Computed values

HSEsol predicts that C3MoTaTi (P3m1) (-3% strain along the [0001] axis, no transverse cell relaxation) has a DOS near EF (about ±0.2 eV) of 0.256 states/eV per atom. PBEsol+SOC gives Ge2Mo5Ti (P-4m2) (at a pressure of 12 GPa) a DOS near EF (about ±0.2 eV) of 0.449 states/eV per atom. PBEsol gives Fe2S6Y (P-31m) a DOS near EF (about ±0.2 eV) of 0.486 states/eV per atom, a spin polarisation of the electronic states near the Fermi level of -4.12 % and a max. atomic spin moment ms of 0.346 Bohr magnetons. r2SCAN predicts that BaGa5Ru2 (Immm) (+0.5% (001) biaxial strain) has a DOS near EF (about ±0.2 eV) of 0.469 states/eV per atom. PBEsol predicts that As4GeHg2Si (Fmm2) (remark: doubtful: it relaxed to a cell whose proportions differ from the given one's by over 8%) has a DOS near EF (about ±0.2 eV) of 0.229 states/eV per atom. LDA gives Co3NbRuTa (R3m) a DOS near EF (about ±0.2 eV) of 1.472 states/eV per atom and a max. atomic spin moment ms of 0.002 Bohr magnetons. PBEsol+SOC predicts that FePdPt2 (Pmmm) has a DOS near EF (about ±0.2 eV) of 0.964 states/eV per atom, a max. atomic spin moment ms of 2.997 Bohr magnetons and a maximum absolute local orbital moment of 0.069 Bohr magnetons. vdW-DF-cx gives S4Se2SnTa2 (P3m1) (+1.2% (0001) biaxial strain) a DOS near EF (about ±0.2 eV) of 0.702 states/eV per atom. r2SCAN+D3(BJ)-ATM predicts that RhTi2V3 (R-3m) (with the lattice vectors of Hf2V3Rh) has a DOS near EF (about ±0.2 eV) of 0.572 states/eV per atom. HSE06 gives ordered ScAs0.5Sb0.5 (R-3m) (+1.5% (10-10) biaxial strain) a DOS near EF (about ±0.2 eV) of 0.119 states/eV per atom. PBEsol+SOC gives Ni7Rh (Fm-3m) a DOS near EF (about ±0.2 eV) of 1.739 states/eV per atom, a max. atomic spin moment ms of 0.754 Bohr magnetons and a maximum absolute local orbital moment of 0.062 Bohr magnetons. optB88-vdW gives HfNbO6Sr2 (P4/mmm) a DOS near EF (about ±0.2 eV) of 0.248 states/eV per atom. optPBE-vdW predicts that cuprous selenide (Cu2Se) (P-3m1) has a DOS near EF (about ±0.2 eV) of 0.488 states/eV per atom, an elastic constant C11 of 114.7 GPa, an elastic constant C12 of 66.66 GPa, an elastic constant C13 of 59.66 GPa, an elastic constant C33 of 85.66 GPa and an elastic constant C44 of 8.00 GPa. LDA predicts that C4NbSiTi2 (P3m1) has a DOS near EF (about ±0.2 eV) of 0.455 states/eV per atom. HSE06 predicts that CaPtGe2 (R-3m) (on the lattice of BaPtGe2) has a DOS near EF (about ±0.2 eV) of 0.255 states/eV per atom and an average vF of 8.879 10⁵ m/s. PBEsol predicts that LaCoIr (Imma) (at 10 GPa) has a DOS near EF (about ±0.2 eV) of 0.985 states/eV per atom.